Calculated properties

β-cadmium monouranate, ion: O, by: vacancy / the learned potential PET-OMat (on structures that it relaxed and DFT didn't) / oxygen vacancy migration energy Em (machine-learning interatomic potential): 0.72 eV